compound & symmetry & case & theory & remark & result \\
\hline
HfTaS2Se2 & - & two-dimensional crystal & DFT-HSE06 & doubtful & work function 4.9 eV \\
NiAuSn4 & P21/c & (010) facet, 12.7 Å film & DFT-HSE06 & - & theoretical band gap 0.0 eV \\
MgLaZnIn2 & I-4m2 & - & r2SCAN+SOC & - & density of states within about 0.4 eV of the Fermi level 0.322 states/eV per atom \\
Hf2NiSi2 & C2/m & (010) surface, 3.8 Å film & r2SCAN+rVV10 & - & surface energy 2.7 J/m² \\
ordered Hg0.5Zn0.5Se0.25Te0.75 & Pm & I-on-Se substitution (site 1 of 2), 1 in 4 & DFT-r2SCAN & - & substitution energy 0.6 eV \\
MgCdZnTe3 & - & (010) thin film, about 9 Å thick (on the ordered crystal's own axes), with S for the outermost Te & DFT-HSE06 & - & theoretical band gap 2.3 eV \\
Mg4NiCu & P4/mcc & Li-on-Mg substitution, 12.5% Li & DFT-r2SCAN & - & density of states within about 0.4 eV of the Fermi level 0.378 states/eV per atom \\
CaCuBN & P4/nmm & Na-on-Ca substitution, 1 in 8 & rev-vdW-DF2 & - & density of states within about 0.4 eV of the Fermi level 0.280 states/eV per atom \\